1. CrCoLa2O6 (P2_1/c, #14): DFT-HSE06 calculated band gap 3.0 eV
2. Sn2Ni4SrBa (P-6m2, #187): DFT-r2SCAN resistivity times mean free path along worst axis 149 ×10⁻¹⁶ Ω m²